Calculated properties

According to MACE-MPA-0 (machine-learned potential), orthorhombic CrHf2N3 in Immm has an E_form of -1.33 eV atom⁻¹.